Task: estimate the DFT-r2SCAN result for potassium pentafluorobismuthate(III) (space group Pnma).
Answer: formation energy -2.84 eV/atom

Q: What does DFT-r2SCAN give for CrPt6W (space group P4/mmm)?
A: The formation energy is -0.29 eV/atom.

Task: estimate the DFT-r2SCAN result for Ba2Si2O5(OH)2·H2O (space group Fdd2).
Answer: formation energy -2.42 eV/atom

Task: estimate the DFT-r2SCAN result for B2Nb2Ta (space group P4/mbm).
Answer: formation energy -0.73 eV/atom

Q: What does r²SCAN+rVV10 give for Hf4SiTe5 (space group C2/m)?
A: The formation energy is -0.88 eV/atom.

Task: estimate the DFT-r2SCAN result for Hf2Ir3Pt3 (space group Pmmm).
Answer: formation energy -0.99 eV/atom

Task: estimate the DFT-r2SCAN result for InMg5Pd6 (space group Immm).
Answer: formation energy -0.71 eV/atom

Q: What does r²SCAN+rVV10 give for C8H16CuIN2 (space group C2221)?
A: The formation energy is -0.15 eV/atom.

Q: What does r²SCAN+rVV10 give for C11H20Cl3NO3 (space group P21)?
A: The formation energy is -0.35 eV/atom.

Q: What does DFT-r2SCAN give for MnPdCuAu (space group I-4m2)?
A: The formation energy is -0.32 eV/atom.

Task: estimate the DFT-r2SCAN result for La2Cu2Zn (space group Cmmm).
Answer: formation energy -0.23 eV/atom

Q: What does DFT-r2SCAN give for Ag6Au3Pd2 (space group P-1)?
A: The formation energy is -0.10 eV/atom.

Q: What does r²SCAN+rVV10 give for K2TlInBr4 (space group P2/m)?
A: The formation energy is -1.38 eV/atom.

Task: estimate the DFT-r2SCAN result for PdSi2Sr (space group Cmcm).
Answer: formation energy -0.63 eV/atom

Task: estimate the DFT-r2SCAN result for Cu2OSc6 (space group P21/c).
Answer: formation energy -0.87 eV/atom

Task: estimate the DFT-r2SCAN result for HfFeB2 (space group Pnma).
Answer: formation energy -0.64 eV/atom

Q: What does DFT-r2SCAN give for Ra2PtCmO6 (space group Fm-3m)?
A: The formation energy is -2.35 eV/atom.

Task: estimate the DFT-r2SCAN result for ZrTiCS (space group P-6m2).
Answer: formation energy -1.45 eV/atom

Task: estimate the DFT-r2SCAN result for La2ScZn (space group Imm2).
Answer: formation energy -0.15 eV/atom

Q: What does DFT-r2SCAN give for As3CoMn3Ru2 (space group Amm2)?
A: The formation energy is -0.34 eV/atom.

Q: What does DFT-r2SCAN give for CuGe2PtY (space group I-4m2)?
A: The formation energy is -0.73 eV/atom.

Q: What does r²SCAN+rVV10 give for cesium tetrabromopalladate(II) (space group P4/mmm)?
A: The formation energy is -1.36 eV/atom.

Q: What does DFT-r2SCAN give for Sc3Sn7 (space group Cmmm)?
A: The formation energy is -0.38 eV/atom.

Task: estimate the r²SCAN+rVV10 result for AtLuTe (space group Pmmn).
Answer: formation energy -1.41 eV/atom